crystal	symmetry	system	method	quadrupole coupling eQVzz/h of ³⁵Cl [MHz]	net spin on the atom (in its Voronoi cell) [electrons]
monoclinic ZrO2	P21/c	Cl on O's site, charge 0, spin 1/2, on the O site with 3 Zr at a mean 2.09 Å, about C1 symmetry, nucleus: Cl with 3 Zr at 2.44 to 2.60 Å and 3 O at 2.64 to 2.71 Å, part of the defect, 2.44 Å from the atom with the most spin	PBEsol on HSE06 geometries	10.3	0.013